DFT results

| Compound | Space group | Case | Functional | Remark | Result |
|---|---|---|---|---|---|
| Cu2CdGeTe2Se2 | C2 | (11-1) surface, ending in CuTe over CuSe, from the bulk band edges | HSE06 | - | conduction band minimum below the vacuum level 4.86 eV |
| FeVTe4 | Pmn21 | - | r²SCAN+rVV10 | - | E_exf 23.3 meV/Å^2; per-atom exfoliation energy 89 meV/atom; N(EF) of the monolayer 0.29 per eV per atom; single-layer work function Φ 4.79 eV; net magnetic moment of the monolayer 0.62 μB per formula unit |
| Mg2PdGa2 | C2/m | (20-1) surface, ending in Mg over MgGa | r²SCAN | - | specific surface energy 0.82 J/m² |
| Fe5Ga3 | Cmmm | (221) surface, ending in Fe5Ga3 over Fe5Ga3 | r²SCAN | - | magnetic moment within the atomic spheres of the uppermost Fe atoms 2.86 μB |
| polar orthorhombic hafnium dioxide | Pca2₁ | Ta–Si complex (Ta_Hf–Si_Hf) | HSE06 | some electrons of Si_Hf–Ta_Hf(-4) may be the host's own; the host may rearrange around Si_Hf–Ta_Hf(-4) | pairing energy (energy cost of separating the pair) for (Si_Hf-Ta_Hf)⁻⁴ formed from Si_Hf⁻² + Ta_Hf⁻² -0.07 eV |
| Rb₂WO₄ (dirubidium tungstate) | C2/m | Nb-for-W substitution (Nb_W) | r²SCAN with HSE06 band edges | further charges may be stable | emission FWHM at 300 K for electron capture in charge state 0 0.57 eV |
| Cs3Y2(NH2)9 | R-3c | (11-20) surface, ending in 2 H over 2 H and 2 Cs, from the bulk band edges | HSE06 | - | conduction band minimum below the vacuum level 0.24 eV |
| inverse perovskite OPbSr₃(1 1 1) | - | terminated by a half layer of O over Sr₃Pb | r²SCAN+rVV10 | - | perpendicular relaxation of the outermost oxygen atoms away from the slab's central plane -0.43 Å |